First-principles data

[r2SCAN+U] Li2InVF6 (space group P1, No. 1): mean Li Bader volume = 3.1 Å^3, mean In Bader volume = 27.2 Å^3, mean V Bader volume = 7.8 Å^3, mean F Bader volume = 15.7 Å^3